crystal; system; method; remark; result
hydroxylated monoclinic HfO2(-111), with 2.3 terminal OH and 2.3 bridging OH per nm²; reaction O-H* + Hf(NEt2)4 → O-Hf(NEt2)3* + HNEt2 (first ligand exchange), 1.31 nm² cell; r²SCAN+rVV10; crowded by its periodic images; "Bader charge of the reacting Hf atom at the transition state 2.50 e; Bader charge of the reacting N atom at the transition state -1.23 e"
single-silanol-terminated (101) surface of α-cristobalite SiO₂ with a hydroxyl density of 4.9 nm⁻²; "etch step (*O)3Hf(OH) + HCl(g) → (*O)3HfCl + H2O(g) (HCl replacing OH; Hf in place of the reacting Si atom), 1.63 nm² cell"; r²SCAN+rVV10; "the saddle covers only a later part of the step; charges from the smooth valence density"; "Bader charge of the reacting Hf atom at the transition state 2.56 e; Bader charge of the reacting O atom at the transition state -1.33 e; Bader charge of the reacting Cl atom at the transition state -0.67 e; Bader charge of the reacting H atom at the transition state 0.67 e"